Simulation summary

Task: estimate the r2SCAN result for Au8In2Al (space group Immm, No. 71).
Answer: mean Bader basin volume V_Bader of Au 20.9 Å^3, mean Bader basin volume V_Bader of In 15.7 Å^3 and mean Bader basin volume V_Bader of Al 5.7 Å^3

Q: What does r2SCAN give for La17Al4Ge9N33 (space group F-43m)?
A: The mean Bader basin volume V_Bader of La is 19.9 Å^3, the mean Bader basin volume V_Bader of Al is 3.9 Å^3, the mean Bader basin volume V_Bader of Ge is 8.6 Å^3 and the mean Bader basin volume V_Bader of N is 16.0 Å^3.

Task: estimate the r2SCAN result for skutterudite PrOs4P12.
Answer: mean Bader basin volume V_Bader of Pr 18.1 Å^3, mean Bader basin volume V_Bader of Os 16.5 Å^3 and mean Bader basin volume V_Bader of P 15.2 Å^3

Task: estimate the r2SCAN result for Sr3RhAmO6 (space group R-3c, No. 167).
Answer: mean Bader basin volume V_Bader of Sr 16.2 Å^3, mean Bader basin volume V_Bader of Rh 11.5 Å^3, mean Bader basin volume V_Bader of Am 18.6 Å^3 and mean Bader basin volume V_Bader of O 13.6 Å^3

Q: What does r2SCAN give for La2RuAu (space group P2/m, No. 10)?
A: The mean Bader basin volume V_Bader of La is 22.0 Å^3, the mean Bader basin volume V_Bader of Ru is 26.0 Å^3 and the mean Bader basin volume V_Bader of Au is 29.6 Å^3.

Q: What does r2SCAN give for Ru5Zn2B4 (space group Pbam, No. 55)?
A: The mean Bader basin volume V_Bader of Ru is 14.1 Å^3, the mean Bader basin volume V_Bader of Zn is 10.4 Å^3 and the mean Bader basin volume V_Bader of B is 7.2 Å^3.

Q: What does r2SCAN give for PbVO2(PO4) (space group P2_1/c, No. 14)?
A: The mean Bader basin volume V_Bader of Pb is 21.5 Å^3, the mean Bader basin volume V_Bader of V is 6.5 Å^3, the mean Bader basin volume V_Bader of P is 2.8 Å^3 and the mean Bader basin volume V_Bader of O is 14.3 Å^3.

Task: estimate the r2SCAN result for Tl3MnSb2S6 (space group P-1, No. 2).
Answer: mean Bader basin volume V_Bader of Tl 29.3 Å^3, mean Bader basin volume V_Bader of Mn 10.9 Å^3, mean Bader basin volume V_Bader of Sb 21.9 Å^3 and mean Bader basin volume V_Bader of S 26.4 Å^3

Task: estimate the r2SCAN result for TmAu4 (space group I4/m, No. 87).
Answer: mean Bader basin volume V_Bader of Tm 13.4 Å^3 and mean Bader basin volume V_Bader of Au 19.9 Å^3

Q: What does r2SCAN give for ScPd5Te (space group P4/mmm, No. 123)?
A: The mean Bader basin volume V_Bader of Sc is 9.9 Å^3, the mean Bader basin volume V_Bader of Pd is 18.1 Å^3 and the mean Bader basin volume V_Bader of Te is 21.4 Å^3.

Task: estimate the r2SCAN result for double perovskite NaBa2ReO6.
Answer: mean Bader basin volume V_Bader of Na 7.0 Å^3, mean Bader basin volume V_Bader of Ba 22.8 Å^3, mean Bader basin volume V_Bader of Re 8.3 Å^3 and mean Bader basin volume V_Bader of O 13.6 Å^3

Q: What does r2SCAN give for V4CrFe (space group P4/mmm)?
A: The mean Bader basin volume V_Bader of V is 11.8 Å^3, the mean Bader basin volume V_Bader of Cr is 13.7 Å^3 and the mean Bader basin volume V_Bader of Fe is 14.7 Å^3.